Simulation summary

* C7H7NO2S4 (P21/c): MGGAC electron band mass 3.22 m_e
* PNO (I212121): HSE06 hybrid DFT electron band mass 0.78 m_e